Calculated properties

formula, space group, method, density of states N(E) averaged over approximately EF ± 0.4 eV [states/eV per atom]
calcium palladium silver antimonide (Ca₂Pd₃AgSb₄), No. 21, DFT (r2SCAN), 0.373